Calculated properties

## beta-gallium sesquioxide (#12), titanium–silicon complex (Ti_{Ga}–Si_{Ga}), charge +1, at a 4-fold site of Ga and a 6-fold site of Ga, Cs symmetry, local vibrational mode: the 3rd highest of 4
PBEsol at r²SCAN's lattice results
remark: its lab check passed, but had no case like this
harmonic wavenumber: 831 cm-1